| Crystal | Space group | System | Functional | Result |
|---|---|---|---|---|
| ZrHfGe2O8 | I-4, no. 82 | -2% biaxial strain parallel to (001) | r²SCAN | mean electron mass 1.07 electron masses |
| TaHf2Y | Pmm2, no. 25 | -2.4% biaxial strain parallel to (001) | PBE | lattice constant a 3.090 Å; lattice constant b 4.934 Å; lattice constant c 5.908 Å; density 11.56 g/cm³; mean distance to the nearest neighbour 3.020 Å; shortest distance from Y to its first shell of neighbours 3.090 Å |